DFT results

compound	case	theory	remark	result
amorphous In-Zn oxide (In:Zn = 2:1)	In atom (bonded to 5 O; 3.86 Å from the defect) at an O vacancy (charge +2; the missing O was bonded to 4 In; nearest metals In at 2.4 Å, In at 2.5 Å, In at 2.5 Å, In at 2.7 Å and Zn at 3.5 Å)	HSE06 on r2SCAN geometries	such values missed their lab check, which had only other elements; a learned potential made the glass	C_Q(¹¹⁵In) 425 MHz
amorphous Ga2O3	Ga atom (bonded to 6 O; 3.47 Å from the defect) at an O vacancy holding one H (charge +1; as H on metal; the missing O was bonded to 3 Ga; nearest metals Ga at 1.6 Å, Ga at 2.8 Å, Ga at 3.0 Å, Ga at 3.1 Å and Ga at 3.3 Å)	HSE06 on r2SCAN geometries	such values missed their lab check; a learned potential made the glass	C_Q(⁷¹Ga) 23.4 MHz